Simulation summary

Be2GaPN4 (space group P2), no spin by r2SCAN -> density 4.15 g/cm³, cohesive energy 4.97 eV/atom
LiNiIrSi (space group F-43m) by r2SCAN -> density 10.56 g/cm³, energy above competing phases -9 meV/atom, cohesive energy 5.11 eV/atom, states at Fermi level 0.37 per eV per atom
Sr2Bi2HfTa2O12 (space group Pc) by r2SCAN+rVV10 -> density 8.51 g/cm³, energy above competing phases 8 meV/atom, cohesive energy 6.43 eV/atom
LaRu2Si2 (space group I4/mmm) by r2SCAN -> density 7.38 g/cm³, energy above competing phases -106 meV/atom, cohesive energy 6.12 eV/atom, states at Fermi level 0.37 per eV per atom
YZrBi (space group I4/mmm) by r2SCAN+rVV10 -> density 8.20 g/cm³, energy above competing phases 53 meV/atom, cohesive energy 5.00 eV/atom, states at Fermi level 0.80 per eV per atom
LiRh4InGa4 (space group P4/m) by r2SCAN+rVV10 -> density 9.30 g/cm³, energy above competing phases 25 meV/atom, cohesive energy 4.61 eV/atom, states at Fermi level 0.31 per eV per atom
Cu4Au4Te (space group P4/nmm) by r2SCAN -> density 13.42 g/cm³, energy above competing phases 64 meV/atom, cohesive energy 3.51 eV/atom, states at Fermi level 0.30 per eV per atom
GeSi2O6 (space group Pnma) by r2SCAN -> density 4.87 g/cm³, energy above competing phases 147 meV/atom, cohesive energy 5.80 eV/atom
Ni4Ga2Ge5 (space group R-3m) by PBEsol -> density 7.68 g/cm³, states at Fermi level 0.39 per eV per atom
cinnabar-type HgSe (space group P3221) by r2SCAN+rVV10 -> density 8.89 g/cm³, cohesive energy 1.98 eV/atom [experiment: HgSe (F-43m): cohesive energy = 1.82 eV per atom (298 K); HgSe (tiemannite, F-43m): density = 8.266 g/cm³]
Li9NiCo5Si5O20 (space group Pc) by r2SCAN+U -> density 3.55 g/cm³, energy above competing phases 38 meV/atom
palmierite-type strontium phosphate by r2SCAN -> density 4.52 g/cm³, energy above competing phases -48 meV/atom, cohesive energy 5.85 eV/atom [experiment: density = 4.53 g/cm³ (trigonal)]
Y3Ni2RhSb3 (space group Imm2) by PBEsol -> density 7.39 g/cm³, energy above competing phases 39 meV/atom, states at Fermi level 0.49 per eV per atom
Li3NiFeSc3O8 (space group C2) by r2SCAN+U -> density 4.18 g/cm³, energy above competing phases 27 meV/atom
vanadyl arsenate (space group Cc) by r2SCAN+rVV10 -> density 4.03 g/cm³, energy above competing phases -20 meV/atom, cohesive energy 5.08 eV/atom
ordered Ca2Ge0.5Si0.5 (space group P4/mmm) by r2SCAN -> density 2.36 g/cm³, energy above competing phases -1 meV/atom, cohesive energy 3.45 eV/atom